First-principles data

formula; space group; case; theory; remark; result
Al₃Hf; I4/mmm; self-supporting film (orientation (001), thickness 2.88 nm), D022-ordered, 13-monolayer slab, Al termination at both surfaces, T = 300 K, current parallel to [010]; PBEsol + non-self-consistent spin-orbit coupling on rescaled r2SCAN geometries; not checked against measurements; "ballistic conductance per unit width at E − EF = -0.2 eV 15.6 G₀/nm; ballistic conductance per unit width at E − EF = -0.1 eV 15.2 G₀/nm; ballistic conductance per unit width at E − EF = +0.1 eV 14.9 G₀/nm; ballistic conductance per unit width at E − EF = +0.2 eV 14.5 G₀/nm"
Al₃Pd₂; P3̄m1; self-supporting film (orientation (112̄0), thickness 0.84 nm), 4 atomic layers thick, [11̄00] transport direction, T = 300 K; PBEsol on rescaled r2SCAN geometries; not checked against measurements; "width-normalised Sharvin conductance GSh/W 6.78 G₀/nm; G_ballistic/A 0.624 ×10¹⁵ S/m²; area-normalized ballistic conductance relative to bulk 1.09; electrical conductivity normalized to the bulk value for the same constant relaxation time 0.721"
Pt (platinum); Fm3̄m; self-supporting film (orientation (111), thickness 1.13 nm), 5 atomic planes, ordered array of 7.5 O adatoms per nm² on the upper surface, at 300 K, current flow in the [101̄] direction; RPBE on rescaled PBEsol geometries; not checked against measurements; "width-normalised Sharvin conductance GSh/W 16.0 G₀/nm; G_ballistic/A 1.08 ×10¹⁵ S/m²; area-normalized ballistic conductance relative to bulk 0.535; electrical conductivity normalized to the bulk value for the same constant relaxation time 0.295; ballistic conductance normalized to the clean-film value in the same crystallographic direction 0.587"
TiSi₂ (titanium disilicide); Cmcm; self-supporting film (orientation (110), thickness 1.82 nm), 32 atomic planes thick, silicon outermost on each side, initially 0.40 Å from the silicon plane beneath, conduction along [11̄0] at 300 K; PBEsol on rescaled r2SCAN geometries; not checked against measurements; "width-normalised Sharvin conductance GSh/W 4.65 G₀/nm; G_ballistic/A 0.199 ×10¹⁵ S/m²; area-normalized ballistic conductance relative to bulk 0.791; electrical conductivity normalized to the bulk value for the same constant relaxation time 0.510"
PtAl₂ (platinum dialuminide); Fm3̄m; self-supporting film (orientation (110), thickness 1.88 nm), 9 atomic layers thick, [001] transport direction, T = 300 K; r²SCAN; not checked against measurements; "width-normalised Sharvin conductance GSh/W 18.1 G₀/nm; G_ballistic/A 0.745 ×10¹⁵ S/m²; area-normalized ballistic conductance relative to bulk 0.809; electrical conductivity normalized to the bulk value for the same constant relaxation time 0.589"
TaN (tantalum(III) nitride); P6̄m2; self-supporting film (orientation (0001), thickness 1.3 nm), conduction along [11̄00] at 300 K, ordered array of 6.7 hydrogen adatoms per nm² on the upper face of 9 atomic layers ending in tantalum on both sides; PBEsol on rescaled r2SCAN geometries; "not checked against measurements; a slightly lower magnetic state may exist"; "ballistic conductance per unit width at E − EF = -0.2 eV 6.55 G₀/nm; ballistic conductance per unit width at E − EF = -0.1 eV 5.89 G₀/nm; ballistic conductance per unit width at E − EF = +0.1 eV 5.20 G₀/nm; ballistic conductance per unit width at E − EF = +0.2 eV 4.70 G₀/nm"
Ti; P63/mmc; free-standing 1.78 nm thick (10-11) film, 16 atomic layers, both faces Ti-terminated and cut 0.37 Å above the next layer, 300 K, current along [1-210]; PBEsol on rescaled r2SCAN geometries; "not checked against measurements; functionals differ widely on its moments"; "ballistic conductance per unit width at E − EF = -0.2 eV 12.8 G₀/nm; ballistic conductance per unit width at E − EF = -0.1 eV 12.1 G₀/nm; ballistic conductance per unit width at E − EF = +0.1 eV 13.8 G₀/nm; ballistic conductance per unit width at E − EF = +0.2 eV 15.8 G₀/nm"
Os (osmium); P6₃/mmc; self-supporting film (orientation (0001), thickness 0.65 nm), 3 atomic planes, ordered array of 7.7 N adatoms per nm² on the upper surface, at 300 K, current flow in the [112̄0] direction; r²SCAN; not checked against measurements; "ballistic conductance per unit width at E − EF = -0.2 eV 8.43 G₀/nm; ballistic conductance per unit width at E − EF = -0.1 eV 9.29 G₀/nm; ballistic conductance per unit width at E − EF = +0.1 eV 9.34 G₀/nm; ballistic conductance per unit width at E − EF = +0.2 eV 8.88 G₀/nm"